With r²SCAN+rVV10, we obtain for rhombohedral Ta3Mo2C4 (R-3m, #166) an E_form of -0.5 eV per atom.
Calculations on tetragonal FeCuSb (P4/nmm, #129) with DFT (r2SCAN) yield an E_form of 0.0 eV per atom.
Calculations on cubic Pt3Al (Pm-3m, #221) with DFT-PBE yield a magnetization M of 0.0 μB/atom.
Calculations on trigonal CdBr (P-3m1, #164) with r²SCAN+rVV10 yield an E_form of -0.7 eV per atom.
With DFT (r2SCAN), we obtain for cubic Ca2HfSe4 (Fd-3m, #227) a mass per unit volume of 4.71 g/cm³ and an energy of cohesion of 4.78 eV per atom.
Calculations on threefold vacancy beside Ge and Y in ZrO2 at Δμ(O) = −3 eV with our DFT code (r²SCAN, Freysoldt) yield an optical depth of the first trapped electron of 3.02 eV, an effective correlation energy U_eff of -0.492 eV and an E_B of 1.25 eV.
With DFT (r2SCAN), we obtain for Si: silicon with 1 B and 1 F added, and 3 Si removed, in charge state −1, structure fde0d0 an energy relative to the initial configuration of -0.72 eV.
With DFT-PBE, we obtain for Al3Li containing 4.8% beryllium in place of lithium an APB energy on the glide plane of 79 mJ/m², an APB energy on the cross-slip plane of 59 mJ/m², a relative lattice constant change Δa/a due to the solute of -0.619 % and a site-swap energy of 0.00 eV.
Calculations on the (110) L12 Pt3Sn surface (Pm-3m, #221) with r²SCAN+rVV10 yield a γ_surf of 2.1 J m⁻².
With DFT (r2SCAN), we obtain for LaIrP (P213) a mass per unit volume of 9.58 g/cm³, an energy of cohesion of 6.17 eV per atom and a DOS at the Fermi level of 0.43 per eV per atom.
With r²SCAN+rVV10, against HSE06's band edges, we obtain for the H interstitial (H_i) in trigonal CuGeI3 (P-3m1, #164) a donor depth below E_c of 1.66 eV, a H_i acceptor level above the VBM of 1.20 eV and an ionisation energy of the defect's deepest level with respect to the closer band edge of 1.13 eV.
Calculations on NbOs (Pm-3m) with DFT-PBE yield a mass per unit volume of 14.52 g/cm³, an energy of cohesion of 7.81 eV per atom and a DOS at the Fermi level of 1.14 per eV per atom.
With HSE (25% exact exchange, 33% in cubic BN) defect energies in mass action, we obtain for BP, doped with 10^18.2 cm⁻³ Be, grown at 1100 °C with anion share 0.45 a log₁₀(p/cm⁻³) of 17.94, a log10 of the compensating charge density in e/cm³ of 12.38 and a supersaturation in energy terms of -0.334 eV.
With DFT (r2SCAN), we obtain for the (111) orthorhombic Nb3B3C surface (Cmcm, #63) a γ_surf of 2.4 J m⁻².
Calculations on the (131) surface of LaNiGe2 (Cmcm) (no spin) with DFT (r2SCAN) yield a vacuum work function of 3.6 eV.
Calculations on Ga-doped Si with a doping level of 10^19.84 cm⁻³ and a growth temperature of 880 °C with VASP (PBEsol with hybrid band edges) (remark: in holes, at the solubility limit) yield a doping limit in cm⁻³ (log10) of 19.42.
Calculations on cubic ScMg3 (Fm-3m, #225) (ion: H, by: interstitial, directions: 3) with a learned potential (on structures that it relaxed and DFT didn't) yield a MLIP hydrogen interstitial migration energy for three-dimensional diffusion of 0.16 eV.
With DFT (r2SCAN), we obtain for the (0001) trigonal Hf2In2N surface (P-3m1, #164) (remark: on (0001), nearest to In) an energy barrier for dissociating gaseous H2 on the surface (r²SCAN) of 0.75 eV, an E_TS(H2 dissociation, r²SCAN) of 0.75 eV and an E_ads(dissociated H2, adjacent fragments, r2SCAN) of 0.04 eV.
With r²SCAN+rVV10, we obtain for the (110) cubic LuIrBi surface (F-43m, #216) a γ_surf of 1.4 J m⁻².
With our DFT code (PBE), we obtain for Hf on nitride planes Al·Al·Al·Ga·Al·Al·Ga·Al·Al on GaN at −1% strain (remark: planes in order from the GaN) a sheet concentration N_s of 11.8 10¹²/cm², an average potential barrier height of 1.20 eV, a minimum nitride-plane buckling of 0.59 Å, a 2DEG depth z_2DEG of 13.6 Å and a sub-band separation of 0.327 eV.
Calculations on In(TeO3)Br (P21/c) with HSE06+D3 yield an atomic volume of 17 Å³/atom.
Calculations on the (0001) surface of TcPt3B (P3m1) with DFT (r2SCAN) yield a γ_surf of 1.6 J m⁻².
Calculations on the (103) tetragonal CaAu2Si2 surface (I4/mmm, #139) with DFT (r2SCAN) yield a vacuum work function of 4.2 eV.
Calculations on trigonal Ba2ErCu3 (P3m1, #156) with DFT-PBEsol (remark: 4f moments left out) yield a magnetization M of 0.0 μB/atom.